Simulation summary

Crystal  Space group  Method  Remark  Energy of mixing from BaSrTi2O6 and BaCaTi2O6 in the P4/mmm structure [meV/atom]
Ba₂SrCaTi₄O₁₂  I4/mmm  MACE-MPA-0 (machine-learned potential)  doubtful: the cell and its end members may not have kept one structure  0.725